* Si8C7Ge (Pm), -1.5% uniaxial strain along [010]: PET-OMAD-S (machine-learned potential) volume 11.3 Å³ per atom
* TaVC (P3m1): DFT-PBE volume 12.6 Å³ per atom
* SnGeTe2 (Cm): DFT-PBEsol volume 28.4 Å³ per atom
* Co2AsSb (Cm): DFT-PBEsol volume 14.7 Å³ per atom